rhombohedral perovskite AlLaO3, v_Al, net spin 0 μB at charge -1 and 1 μB at charge -2; HISS (remark: one charge is never the lowest (negative U); one vibration describes it poorly; such barriers missed their lab check, and real ones can be far lower); classical barrier for hole capture at charge state -2 (configuration-coordinate diagram): 0.75 eV
reaction SiH3Cl* → SiH2Cl* + H* on Si-terminated TaSi2(10-12) precovered with 7.9 CH3 per nm², 1.53 nm² cell; harmonic transition-state theory on optB88-vdW//rev-vdW-DF2 (remark: the same calculation in rev-vdW-DF2 missed its lab check on clean surfaces' barriers; the layer has a lower arrangement that the search missed; the surface itself rearranges; any barrier to entering the layer is left out); log₁₀ of the reaction probability per gas-surface collision at 300 °C, without blocking by the layer: -2.9
hydroxylated m-HfO2(-111) with terminal and bridging OH coverages of 2.3 and 2.3 nm⁻², surface O atom (bonded to H and Hf, and to W of the adsorbate; accepting an H bond from O, donating an H bond to O; 0.2 Å above the adsorbate-free surface's top heavy atom) beside reacted W(NtBu)2(NMe2)2 (turned into C12H31N4OW (with OH from the slab, on Hf and O)), coverage 0.57 per nm²; r2SCAN on r2SCAN+rVV10 geometries (remark: other products may be lower); atoms-in-molecules (AIM) charge on O in the ground state: -1.32 e; Bader charge of O with the core hole (hole charge included): -0.91 e
hydrogen interstitial (H_i) in amorphous Ga-Zn oxide with Ga:Zn = 5:1, mean over 3 sites with 1 Ga around the site; HSE (remark: a learned potential made the glass; not checked against measurements); lowest single-hop barrier from metal-bound H to hydroxyl, charge state -1: 1.44 eV
amorphous oxide with a metal composition of In:Ga:Zn = 5:1:3, O atom (bonded to 3 In and 1 Zn at 2.00 to 2.42 Å), defect-free, quenched sample 6; r2SCAN with semicore states (remark: such values missed their lab check; a learned potential made the glass); nuclear quadrupole coupling constant C_Q of ¹⁷O: 2.57 MHz
nonpolar o-phase (Pbcn) Hf0.5Zr0.5O2 (010) film with 6 layers of metal ions and vacuum on both sides, indexed on a 4.9 × 5.7 × 5.2 Å cell, Hf and Zr in alternate planes, with 1 H2O taken up on each face per 26 Å² cell; HSE06 on r2SCAN+rVV10 geometries (remark: not checked against measurements; the bare film is only metastable; it may have no barrier to the lower form; sensitive to the arrangement of H; only metastable); ionisation energy change ΔIE from the bare film (bulk band-edge reference, two-face average): -0.58 eV
amorphous In-Ga oxide (In:Ga = 2:1), O atom (bonded to 3 In and 1 Ga at 1.90 to 2.35 Å), defect-free, quenched sample 4; r2SCAN with semicore states (remark: such values missed their lab check; a learned potential made the glass); nuclear quadrupole coupling constant C_Q of ¹⁷O: -2.43 MHz
interstitially incorporated Pd in amorphous Ti42Si8N50, relaxed from the largest voids, mean over sites; r²SCAN (remark: a learned potential made the glass); Bader effective charge of Pd at its stable site, positive for electron loss: -0.61 e; V_B(Pd), relaxed site: 21.2 Å^3; Pd magnetic moment at the energy minimum: 0 Bohr magnetons; relaxed NN distance around Pd: 2.27 Å
the transition state of the gas-phase ligand exchange HfF4 + SiH(CH3)3 → HfHF3 + SiF(CH3)3, singlet path; ωB97X-D3(BJ); r(Hf–F) for the bond being broken: 2.12 Å; Mayer bond order of the breaking Hf–F bond: 0.46; r(Si–H) for the bond being broken: 1.75 Å; Mayer bond order of the breaking Si–H bond: 0.41; incipient Hf–H bond distance: 1.95 Å; Mayer bond order of the forming Hf-H bond: 0.51
otherwise clean AlN(10-10), reaction H2(g) + C2H5* → H* + C2H6(g) (exchange with a surface group; the molecule's H atom bonds to the surface group's C atom, and the rest of the molecule stays on the surface) at a surface Al atom, a neighbouring N bears H, 1.23 nm² cell; ωB97M-V//r2SCAN+rVV10 (remark: not checked against measurements); activation barrier relative to the adsorbed state: 1.12 eV; ΔE‡ measured from the infinitely separated reactants: 0.83 eV; reverse activation energy from the adsorbed products: 1.43 eV
pyridine adsorbed on TiN(111), with a full layer of F in the places of the next N, coverage 1.08 per nm², intact; r2SCAN+rVV10 (remark: not checked against measurements; an idealized termination); ΔE_ads (negative means binding): -0.46 eV
dissociation of adsorbed AlF3 into adsorbed AlF2 and F on the C-covered, Al-terminated Al3Ta(110) surface (8.6 C nm⁻²), 1.4 nm² cell; rev-vdW-DF2 (remark: the layer has a lower arrangement that the search missed; the surface itself rearranges; counts from the reactant's rearranged layer; the top may be too high, as its layer is in a higher form than the reactant's; may include a further rebuilding of the surface); Al-F bond length in the transition state (breaking bond): 2.61 Å; TS imaginary mode frequency with a frozen slab (absolute value): 84 cm^-1; net adsorbate charge at the transition state from Bader analysis: -1.35 e; ΔZPE‡ (forward): -0.04 eV
bare hexagonal La2O3(0001), Cl atom (in ClH2Si; bonded to Si, and to La of the surface) of reacted SiH2Cl2 (split into ClH2Si (on La and O) and Cl (on La)), coverage 0.83 per nm²; PBEsol ΔSCF on r2SCAN+rVV10 geometries (remark: not checked against measurements; other products may be lower; a little less sure, as it converged slowly); ΔBE(Cl 2p3/2) vs. Cl bonded to Si in SiH2Cl2(g): -2.14 eV
Si(110) surface with each topmost Si atom bonded to one H atom, etch step (*Si)(*SiH)2Si(NH2) + HCl(g) → (*Si)(*SiH)SiCl(NH2) + *SiH2 (HCl breaking the Si-Si chain bond), 1.25 nm² cell; transition-state theory on r2SCAN+rVV10 (remark: this method missed its lab check on barriers); log₁₀[r(1 Torr, 25 °C)/s⁻¹] for reaction from the gas phase (r per free site): -18.3; log₁₀[r(1 Torr, 250 °C)/s⁻¹] for reaction from the gas phase (r per free site): -9.3; log₁₀[r(1 Torr, 600 °C)/s⁻¹] for reaction from the gas phase (r per free site): -4.4; base-10 logarithm of the first-order rate constant in s⁻¹ for reaction of the adsorbed reactant at 25 °C: -14.6; base-10 logarithm of the first-order rate constant in s⁻¹ for reaction of the adsorbed reactant at 250 °C: -2.8; base-10 logarithm of the first-order rate constant in s⁻¹ for reaction of the adsorbed reactant at 600 °C: 3.5
bare GaSb(110) slab, etch step *GaBr + HBr(g) → *GaBr-Br + H (on 1 Sb), where Br is shared with Ga (HBr splitting its H-Br bond; once the site has reacted with 1 HBr), 1.58 nm² cell; r2SCAN+rVV10 (remark: the molecule first splits at other atoms; the saddle covers only a later part of the step); change in outward dipole moment per cell from the initial surface to the transition state: -0.06 e Å
antipolar Pbca-ZrO2 with 6.25% of the host cations replaced by lanthanum and 6.25% by tantalum, clamped to the polar phase's (001) plane at -2% biaxial strain, in its own lowest orientation, one quasi-random Zr28La2Ta2O64 cell; LDA (remark: not checked against measurements); energy above the polar Pca2_1 film: -42.7 meV per formula unit
Si-H bond of Si(SiH3)2(OH)-H, a cluster model of Si, cleaved in water by HF with H3O⁺, 3 further explicit waters, etchant at 1 mol/L, its parts already together, associative path; ωB97M-V/SMD//B3LYP-D4 (remark: this method missed its lab check); Gibbs energy change ΔG for forming the prereaction complex from the separated reactants at 25 °C: 25.8 kJ mol⁻¹; Gibbs energy change at 25 °C on going from the separated reactants to transition state 1 (Si-F formation accompanied by 2 H transfers): 37.8 kJ mol⁻¹; relative Gibbs energy of the intermediate adduct (25 °C, separated reactants taken as zero): 12.3 kJ mol⁻¹; ΔG‡ of TS2 measured from the separated reactants at 25 °C (Si–H scission and 2 H transfers): 67.3 kJ mol⁻¹; Gibbs free energy change from the separated reactants to the product complex at 25 °C: -70.5 kJ mol⁻¹
Ir(CH2CHCH2)3 adsorbed on Ir(211) with a precoverage of 7.7 CO nm⁻², 1.82 nm² cell; RPBE//rev-vdW-DF2 (remark: the same calculation in rev-vdW-DF2 missed its lab check on clean surfaces); binding energy to the surface (negative if bound): 1.54 eV; change in adsorption energy relative to the clean surface (positive = weaker binding): 4.39 eV
splitting of surface-bound SiH2Cl2 into surface-bound SiHCl2 and H on the Ni/Si-terminated (111) face of NiSi already carrying 8.6 CO adsorbates per square nanometer, 1.16 nm² cell; harmonic transition-state theory on optB88-vdW//rev-vdW-DF2 (remark: the same calculation in rev-vdW-DF2 missed its lab check on clean surfaces' barriers; the surface itself rearranges; the barrier may be too high, as the path starts above the reactants' lowest state); 200 °C forward rate constant, log10(k/s⁻¹): -3.9; 300 °C forward rate constant, log10(k/s⁻¹): -1.2; 400 °C forward rate constant, log10(k/s⁻¹): 0.7
Si-N cleavage by F⁻(aq) + NH4⁺(aq) in Si(OH)3-NHSi(OH)3 (SiN cluster model), 3 further explicit waters, etchant at 1 mol/L, its parts already together, associative path; ωB97M-V/SMD//B3LYP-D4 (remark: this method missed its lab check); ΔE_elec of the reactant complex vs. separated reactants: -77.1 kJ mol⁻¹; electronic energy change from the separated reactants to the first transition state (forming the Si-F bond): -51.7 kJ mol⁻¹; relative electronic energy of the first intermediate (adduct, separated reactants = 0): -62.6 kJ mol⁻¹; electronic energy of the hydrogen-transfer transition state (TS2) referenced to the infinitely separated reactants: -40.4 kJ mol⁻¹; electronic energy of the second intermediate (adduct) relative to the isolated reactants: -80.4 kJ mol⁻¹; electronic energy ΔE of the third TS (rupture of the Si–N bond) measured from the isolated reactants: -67.3 kJ mol⁻¹
amorphous In-Ga-Zn oxide (In:Ga:Zn = 2:3:1), O atom (bonded to 2 In, 1 Ga and 1 Zn; to 2 In and 1 Ga without the defect; 1.69 Å from the defect) at an O vacancy holding one H (charge -1; as H on metal; the missing O was bonded to 2 In, 1 Ga and 1 Zn; nearest metals In at 2.1 Å, Zn at 2.1 Å, Ga at 2.3 Å, In at 2.9 Å and Ga at 3.4 Å); r²SCAN (remark: such values missed their lab check; a learned potential made the glass; it may ionize in a larger cell; metals trap two of the electrons, and in HSE06 such forms are almost never as stable as charge +1); nuclear quadrupole coupling constant C_Q of ¹⁷O: 3.51 MHz; electric field gradient asymmetry parameter: 0.43
gas-phase dissociative electron attachment e⁻ + SeMe(OtBu) → SeMe⁻ + OtBu; CCSD(T)//ωB97X-D3(BJ) (remark: not checked against measurements); E_th (thermochemical, 0 K): 0.67 eV
monoclinic ZrO2 of space group P21/c doped with Y at a 3.12% cation-site fraction and H at a 1.56% anion-site fraction, stress-free, one quasi-random Zr31YO63H cell; HSE (remark: not checked against measurements); orientationally averaged ε_∞: 4.49
Al3N4Y (Cm), Li_Y, an ordered alloy; HSE; nearest-neighbour distance d_NN of Li (neighbour: N), charge +2: 1.84 Å; magnitude of the Li displacement from its lattice site for defect charge +2: 0.57 Å; nearest-neighbour distance d_NN of Li (neighbour: N), charge +1: 1.89 Å; magnitude of the Li displacement from its lattice site for defect charge +1: 0.48 Å; nearest-neighbour distance d_NN of Li (neighbour: N), charge 0: 1.92 Å; magnitude of the Li displacement from its lattice site for defect charge 0: 0.40 Å
CaO (Fm-3m), in tension along [111], other stresses relaxed; r²SCAN (remark: past the first instability in r2SCAN); lateral strain ε_lat parallel to [1-10] at 35% axial extension: 0.1 %; lateral strain ε_lat parallel to [1-10] at 37.5% axial extension: 0.6 %; lateral strain ε_lat parallel to [1-10] at 40% axial extension: 1.1 %; lateral strain ε_lat parallel to [1-10] at 42.5% axial extension: 1.7 %; lateral strain ε_lat parallel to [1-10] at 45% axial extension: 2.3 %; lateral strain ε_lat parallel to [1-10] at 47.5% axial extension: 2.9 %
hydroxyl-covered anatase TiO2(001) with a terminal OH density of 4.7 × 10¹⁴ cm⁻², N atom (in C8H26N4Zr; bonded to H, 2 C and Zr; donating an H bond to O; one of 2 alike) of reacted Zr(NMe2)4 (turned into C8H26N4Zr (with H2 from the slab, on O)), coverage 0.78 per nm²; r2SCAN+rVV10 (remark: the real surface's full reconstruction is left out; other products may be lower); bonded N–H distance: 1.03 Å; bonded N–C distance: 1.48 Å; bonded N–Zr distance: 2.38 Å; H···O hydrogen-bond length (as donor): 1.82 Å; vertical offset Δz from the highest non-H atom of the pre-adsorption surface: 1.7 Å
amorphous InGaZnO4 cooled from the melt at 3 K/ps, O atom (bonded to 2 In and 2 Ga; 3.96 Å from the defect) at an O vacancy holding two H (charge +2; as one H on metal and a hydroxyl; the missing O was bonded to 2 In and 2 Zn; nearest metals In at 2.1 Å, In at 2.1 Å, Zn at 2.2 Å, Zn at 2.5 Å and Ga at 3.4 Å); r²SCAN (remark: such values missed their lab check; a learned potential made the glass); nuclear quadrupole coupling constant C_Q of ¹⁷O: -2.33 MHz; electric field gradient asymmetry parameter: 0.89
GaN, (v_Ga–Mg_Ga) defect complex, net spin 2 μB at charge +2 and 1 μB at charge +1; HISS (remark: the same atoms are lower as another defect; from an extrapolated curve; such barriers missed their lab check, and real ones can be far lower); classical electron capture barrier at charge +2 from the configuration coordinate diagram: 1.73 eV
reaction WH2Cp2* + O* → WH2(Cp)* + cyclo[CH(O)CHCHCHCH]* on W(110); harmonic transition-state theory on RPBE//rev-vdW-DF2 (remark: the saddle is only one stage's, and another may be higher; a lower path, on which other bonds change too, may exist; DFT didn't follow the whole path); base-10 logarithm of the per-site reverse rate constant in s⁻¹ at 300 °C and unit coverages: 1.0
hydroxyl-covered monoclinic ZrO2(001) with a bridging OH density of 7.5 × 10¹⁴ cm⁻², C atom (in C9H17N2Zr; bonded to H, 2 C and Zr; one of 5 alike) of the adsorbed product of the step O-H* + ZrCp(NMe2)3 → O-Zr(C5H5)(NMe2)2* + HNMe2, coverage 0.93 per nm²; r2SCAN on r2SCAN+rVV10 geometries (remark: the product may have lower forms); atoms-in-molecules (AIM) charge on C in the ground state: -0.10 e; Bader charge of C with the core hole (hole charge included): -1.29 e; Bader electrons gained by the adsorbate upon core-hole creation (overestimates the charge transfer): 0.18; difference between the highest and lowest initial-state C 1s shifts of like atoms: 0.11 eV
wurtzite BeO, (v_O–F_O) defect complex, charge -1; r²SCAN (remark: leaves out electrons in basins with no nucleus); net Bader charge of one beryllium atom located 1.2 Å from the center of the defect, for the lower-valued of 2 kinds of site there: 1.45 e; Bader charge of one Be atom 1.2 Å from the defect center (higher value of the 2 types at that distance): 1.62 e; average Bader charge of 2 Be atoms 2.1 Å from the defect center: 1.67 e; average Bader charge of 2 O atoms 2.3 Å from the defect center: -1.73 e; average Bader charge of 2 O atoms 2.4 Å from the defect center: -1.76 e; average Bader charge of 2 Be atoms 2.6 Å from the defect center: 1.72 e
PtS2 monolayer on a polar single-layer CuBiP2S6 substrate, √3×√3 on 1×1 cells, rotated by 30°, the polar layer strained to fit, the polar layer's dipole away from PtS2, which lies on its side without the Cu; rev-vdW-DF2 (remark: not checked against measurements); interlayer distance between facing atomic planes: 2.990 Å; electrostatic potential offset of the upper vacuum from the lower vacuum: -0.479 V